In1 Sn4 Sr2 Zn3 in P-4m2, 119Sn Mössbauer spectrum by r2SCAN -> ⟨δ⟩ relative to CaSnO3 or SnO2 2.06 mm/s
ThZr2F12 in C2/m by r2SCAN -> bulk elastic modulus 107 GPa
Ca1 Cu3 Pd2 in P6/mmm by r2SCAN -> bare plasma frequency ω_pl 5.28 eV, root-mean-square Fermi velocity 7.46 ×10⁵ m/s, ρ_0 × λ 13.7 ×10⁻¹⁶ Ω m², min. plasma freq. 5.25 eV, maximum Drude plasma frequency 5.33 eV, best-axis ρλ 13.6 ×10⁻¹⁶ Ω m²
Au4InGaBi2 in P2/m by r2SCAN -> bismuth 6p density of states at the Fermi energy per eV per bismuth atom 0.67